Computed values

Sc4Sb2SiP (space group P-3m1, trigonal)
functional: r²SCAN
density: 4.462 g/cm³
mean distance to the nearest neighbour: 2.767 Å
lattice constant a: 3.897 Å
lattice constant c: 13.65 Å
mean distance from the Si site to its 6 nearest neighbours: 2.734 Å

Ag3CuAl6 (space group P3m1, trigonal)
functional: r²SCAN
density: 5.417 g/cm³
mean distance to the nearest neighbour: 2.540 Å
lattice constant a: 4.292 Å
lattice constant c: 10.55 Å
mean distance from the Ag site to its 11 nearest neighbours: 2.775 Å

Ba2Li3Se2Te2 (space group I4/mmm, tetragonal)
functional: r²SCAN
density: 4.643 g/cm³
mean distance to the nearest neighbour: 2.839 Å
lattice constant a: 5.085 Å
lattice constant c: 19.60 Å
mean distance from the Li site to its 4 nearest neighbours: 2.670 Å

MgTi3Cu4 (space group R-3m)
functional: r²SCAN
density: 6.072 g/cm³
mean distance to the nearest neighbour: 2.643 Å
lattice constant a: 4.330 Å
lattice constant c: 21.33 Å
mean distance from the Cu site to its 14 nearest neighbours: 2.833 Å

magnesium metagermanate (space group R3, rhombohedral), ordered R3 structure with 88% unlike-atom pairs
functional: HSE
density: 5.085 g/cm³
mean distance to the nearest neighbour: 1.902 Å
lattice constant a: 4.976 Å
lattice constant c: 26.49 Å
experimental value: MgGeO3 (ilmenite, R-3): density 4.97 g/cm³

Ag3SO3F3 (space group R3, rhombohedral)
functional: r²SCAN
density: 4.645 g/cm³
mean distance to the nearest neighbour: 1.901 Å
lattice constant a: 6.126 Å
lattice constant c: 15.20 Å
mean distance from the S site to its 3 nearest neighbours: 1.447 Å

TiNi6Ge6 (space group P6/mmm, hexagonal)
functional: GGA-PBEsol
density: 8.334 g/cm³
mean distance to the nearest neighbour: 2.434 Å
lattice constant a: 5.003 Å
lattice constant c: 7.684 Å
mean distance from the Ti site to its 20 nearest neighbours: 3.013 Å

SrNbNO2 (space group P4mm)
functional: r²SCAN
density: 5.377 g/cm³
mean distance to the nearest neighbour: 2.055 Å
lattice constant a: 3.943 Å
lattice constant c: 4.499 Å
shortest distance from Nb to another atom: 1.803 Å